Computed values

According to PBEsol, CN [Pnnm] (at 8 GPa) (remark: doubtful: the k-points may have missed a band edge, or a crossing of bands) has an electron effective mass of 0.99 m_e.

At the MS-PBEl level, AlPO2Se2 [#1] shows an electron effective mass of 0.87 m_e.

According to TASK, PbAu2SiS4 [#23] has an electron effective mass of 0.77 m_e.

At the rVV10 level, C2H12F6N2Si [#15] (at 3 GPa) shows an electron effective mass of 0.92 m_e.

At the r²SCAN level, Rb2PbSb2 [Ibam] shows an electron effective mass of 1.31 m_e.

At the BEEF-vdW level, InAl3SbAs3 [#25] shows an electron effective mass of 0.07 m_e.

At the r²SCAN level, Pb2Mg2SSe3 [#99] (at 4.5 GPa) (remark: doubtful) shows an electron effective mass of 0.31 m_e.

According to r²SCAN, Cs2AgBr7 [#139] (on the lattice of Rb2AgBr7) has an electron effective mass of 0.22 m_e.

At the r2SCAN+D3(BJ) level, C6N6O3 [P21] shows an electron effective mass of 2.61 m_e.

According to HSE06, NaAlTe2 [#164] has an electron effective mass of 0.32 m_e.

At the SG4 level, H8TiP2F6 [#164] (remark: doubtful) shows an electron effective mass of 5.53 m_e.

According to GLLB-SC, YTaO4 [#115] (at 10 GPa) has an electron effective mass of 1.03 m_e.

According to SCAN+rVV10, C3H8ClNO4 [#14] has an electron effective mass of 1.19 m_e.

According to GLLB-SC, GeS2 [#122] (+1% biaxial strain in the (100) plane) (remark: doubtful) has an electron effective mass of 1.01 m_e.

At the rSCAN level, h-BN (-1.2% uniaxial strain along [1-100]) shows an electron effective mass of 0.54 m_e.

According to TASK, CdSn2Zn3O6 [#99] (remark: doubtful: the gap is so narrow that the bands may be inverted) has an electron effective mass of 0.31 m_e.

At the PBEsol level, In2O3 [#36] (+1.5% biaxial strain in the (001) plane) shows an electron effective mass of 0.27 m_e. When unstrained In2O3 (Ia-3) is measured, the electron mass is 0.3 m_e (crystalline).

At the r²SCAN level, HgZn3Se3Te [#160] shows an electron effective mass of 0.07 m_e.

According to rev-vdW-DF2, AsH4Br [#129] (on the lattice of PH4Br) has an electron effective mass of 0.58 m_e.

At the r²SCAN level, Rb8SeSTe2 [P2/m] shows an electron effective mass of 0.33 m_e.

At the r²SCAN level, wolframite-type GaTaO4 (+2% biaxial strain in the (010) plane, other dimensions held) shows an electron effective mass of 0.93 m_e.

At the r2SCAN+D3(BJ) level, C10H10Br4N2Pt [C2/m] (+1.5% shear strain between [001] and [010]) shows an electron effective mass of 2.99 m_e.

According to HISS, GaSeTe [#1] (remark: doubtful) has an electron effective mass of 0.36 m_e.

At the r2SCAN+D3(BJ) level, HfS3 [#11] (+3% uniaxial strain along [100], other dimensions held) shows an electron effective mass of 0.64 m_e.